First-principles data

Calculations on NaAcBi₂Te (P4/nmm) with rev-vdW-DF2 yield a volume per atom of 32.2 Å³ per atom. With r2SCAN+rVV10, we obtain for Cd₇In₂Te₁₀ (C2) a formation energy per atom of -0.50 eV/atom.